{"formula": "Ti4Nb2C3N3", "sg": "Pm, no. 6", "case": "(001)-plane biaxial strain: -0.8%", "xc": "SevenNet-l3i5 (machine-learned potential)", "E(ε) − E(0) [meV atom⁻¹]": 2.019, "average in-plane stress (σ_xx + σ_yy)/2 (tensile > 0) [GPa]": -3.910}